Calculated properties

Crystal  Space group  System  Method  Result
TlAgGeTe3  Cmcm  no spin  r2SCAN  ρ_calc 7.62 g cm⁻³; cohesive energy Ec 2.69 eV/atom; electronic DOS g(EF) 0.384 per eV per atom
Mg6Zr2Zn  I4/mmm  -  r2SCAN+rVV10  ρ_calc 3.43 g cm⁻³; signed distance to the hull of all other phases (positive above) 32 meV/atom; cohesive energy Ec 2.76 eV/atom; electronic DOS g(EF) 0.56 per eV per atom
InGaAsTe  R3m  -  r2SCAN  ρ_calc 6.71 g cm⁻³; signed distance to the hull of all other phases (positive above) 246 meV/atom; cohesive energy Ec 2.82 eV/atom; electronic DOS g(EF) 0.20 per eV per atom
Hf3O3N2  Cmcm  -  r2SCAN  ρ_calc 9.10 g cm⁻³; signed distance to the hull of all other phases (positive above) 25 meV/atom; cohesive energy Ec 7.61 eV/atom